Simulation summary

Within SCAN, ordered AlP₀.₇₅As₀.₂₅ (space group I-42m) (+2.4% strain along the [001] axis, no transverse cell relaxation) is found to have a theoretical electronic band gap of 1.70 eV.

VPdGe (space group P-62m) was studied in HSE (remark: not the ground state), where its theoretical electronic band gap equals 0.00 eV.

SnPbScI₇ (space group Cm) was studied in GGA-PBEsol (remark: without LO-TO splitting), where its highest optical phonon frequency at Γ equals 229 cm-1.

Bi₃SbO₈ (space group P-1) was studied in GGA-PBEsol, where its Hill shear modulus equals 48.62 GPa, its E_Hill equals 122.5 GPa, its largest normal-mode wavenumber at the simulation cell's Brillouin-zone center equals 696.3 cm-1, its formation energy referenced to the C2/c phases of BiO₂ and SbO₂ equals -93.68 meV/atom, its Poisson's ratio ν_H in the Hill approximation equals 0.260 and its polycrystalline longitudinal sound velocity equals 4.097 km/s.

ordered GeAs₀.₂₅P₀.₇₅ (space group I4mm) (external pressure of 9 GPa) was studied in HSEsol, where its DOS within ~0.2 eV of E_F equals 0.198 states/eV per atom.

Within GGA-PBEsol, CsYIn2BrCl5 (space group P1) is found to have a ΔE_f of -1.65 eV atom⁻¹.

Within HISS, Sc₂FePd (space group P4/mmm) is found to have a DOS within ~0.2 eV of E_F of 0.185 states/eV per atom and an average v_F of 6.889 10⁵ m/s.

CuAgAl₂O₄ (space group P-6m2) (superlattice period 1 + 1) was studied in PET-OMat-S (machine-learned potential), where its B_0 equals 156 GPa.